Calculations on gaseous RhCp(CO)(PMe3) (name: carbonyl(cyclopentadienyl)(trimethylphosphine)rhodium) with binary-encounter-Bethe (BEB) theory on G0W0 levels//ωB97X-D3(BJ) (remark: not checked against measurements) yield a total electron impact ionisation cross-section at 50 eV of 35.1 Å², a total electron impact ionisation cross-section at 70 eV of 36.7 Å², a total electron impact ionisation cross-section at 100 eV of 35.6 Å², a total electron impact ionisation cross-section at 200 eV of 28.1 Å², a total electron impact ionisation cross-section at 500 eV of 16.5 Å² and a total electron impact ionisation cross-section at 1000 eV of 10.0 Å².
With HSE06, we obtain for a gallium dangling bond back-bonded to three nitrogen atoms near the interface of SiO2 on polar Al0.25Ga0.75N faces (0.6 Å into the Al0.25Ga0.75N from interface 1, the metal face, (0001), of Al0.25Ga0.75N against SiO2, total charge 0, reaction: among the atoms of Ga• + NH3, a step that breaks Ga-N and N-H and forms Al-N and Ga-H) (remark: one path at one site in one model; the molecule starts bonded to another atom; an end point may not be fully relaxed; the path dips below its start; not checked against measurements) an energy difference between final and initial states, E_f − Ei of 0.91 eV.
With transition-state theory with Eckart tunneling on ωB97M-V//ωB97X-D3(BJ), we obtain for the gas-phase oxidative addition Ru(C2H5)Cp(CO) + HBr → RuH(C2H5)CpBr(CO) (remark: this method missed its lab check on rates; may be far slower at low pressure) a log10(k∞/cm³ molecule⁻¹ s⁻¹) at 100 °C of -16.5, a log10(k∞/cm³ molecule⁻¹ s⁻¹) at 200 °C of -15.7, a log10(k∞/cm³ molecule⁻¹ s⁻¹) at 300 °C of -15.1 and a log10(k∞/cm³ molecule⁻¹ s⁻¹) at 400 °C of -14.7.
With r²SCAN+rVV10, we obtain for wurtzite ZnO with Na on 4.17% of the cation sites and compensating vacancies on 2.08% of the O sites (stress-free, one quasi-random Zn46Na2O47 cell, uniform polarization reversal through the layered hexagonal structure) a volume per cation site (TS) of 22.62 Å³, a transition-state c/a ratio of 1.302 and a calculated electronic band gap (at the transition state) of 1.25 eV.
Calculations on a surface N atom (bonded to 2 Si, and to Si of the adsorbate; 0.1 Å below the adsorbate-free surface's top heavy atom) beside reacted SiMe2(NMe2)2 (split into C6H17N2Si (on N and Si) and H (on N)) on clean β-Si3N4(0001) surface (adsorbate coverage of 0.67 per nm²) with r²SCAN+rVV10 (remark: the surface is metastable, as it has a lower form; other products may be lower) yield a min. N-Si bond distance of 1.73 Å, a largest bond length d(N–Si) of 1.83 Å and a N–Si(ads) bond length of 1.89 Å.
Calculations on a Zn atom (neighbours O at 1.92, 1.96 and 2.02 Å; nearest metal Zn at 2.76 Å; 4.76 Å from the defect) with the most spin in its sphere at an O vacancy holding one H (charge 0; as H on metal; the missing O was bonded to 4 Zn; nearest metals Zn at 1.8 Å, Zn at 1.9 Å, Zn at 2.1 Å, Zn at 2.4 Å and Zn at 3.6 Å) in amorphous Ga-Zn oxide (Ga:Zn = 1:5) with r2SCAN (remark: not checked against measurements; a learned potential made the glass; the isotropic part lacks core polarization; this form is never the stable one in HSE06) yield an isotropic value of the ⁶⁷Zn hyperfine A tensor of 407 MHz, a principal ⁶⁷Zn HFCC (smallest in magnitude) of 395 MHz, an intermediate-magnitude principal component of the zinc-67 hyperfine interaction of 397 MHz and a ⁶⁷Zn hyperfine coupling Azz (largest-magnitude principal value) of 430 MHz.
With harmonic transition-state theory on RPBE//rev-vdW-DF2, we obtain for the elementary step SiHF3* + * → SiF3* + H* on Ir(100) (remark: it probably has a faster way to split; no saddle was found on the path; a reactant or product has no intact minimum) a log10 of the backward rate constant in site⁻¹ s⁻¹ at 300 °C and unit coverages of 1.4.
With r²SCAN ΔSCF on HSE06 geometries, we obtain for a Si atom (bonded to 3 O at 1.62 to 1.64 Å and 1 Si at 2.54 Å; 1.4 Å from the defect's centre; 2.2 Å into the amorphous SiO2 from the interface) at an O vacancy (charge 0; 0.9 Å into the amorphous SiO2 from the interface) in a stack of SiO2 layer on the (110) surface of silicon (remark: atoms' shifts narrowly missed their lab check; one small model of the interface; the frozen core made Si's shifts 12% too large in test molecules) a Si 2p binding energy shift with respect to the same atom without the defect of -0.82 eV.